Simulation summary

PBEsol ΔSCF on r2SCAN geometries gives a Ta atom (bonded to 1 O at 2.07 Å, 5 N at 2.16 to 2.33 Å and 1 Ta at 2.84 Å; bonded to the added O; 1.7 Å into the electrode from the electrode's outer plane) at interstitial O (3.2 Å into the electrode from the electrode's outer plane) in a stack of amorphous HfO₂ film with TaN(001) top and bottom electrodes and 4.8 × 10¹⁴ cm⁻² of extra oxygen (remark: atoms' shifts narrowly missed their lab check; one small model of the interface; the stack has a lower, rebuilt form; includes a wider rearrangement of the stack) a ΔBE (Ta 4f, same atom, with defect minus without) of -0.61 eV, a contribution of initial-state effects to the tantalum 4f XPS shift compared with the same atom without the defect of -0.59 eV and a Ta 4f chemical shift due to final-state effects, relative to the same atom in the defect-free system of -0.02 eV.